DFT results

A Ga atom (bonded to 4 O; 3.66 Å from the defect) at an O vacancy (charge +2; the missing O was bonded to 2 In and 1 Ga; nearest metals In at 2.2 Å, Ga at 2.3 Å, In at 2.4 Å, In at 3.3 Å and Ga at 3.6 Å) in a-InGaZnO₄ at a low density of 5.53 g/cm³ was studied in r2SCAN (remark: such values missed their lab check; a learned potential made the glass), where its ⁷¹Ga quadrupolar coupling constant C_Q equals 5.1 MHz and its electric-field-gradient (EFG) asymmetry η equals 0.52.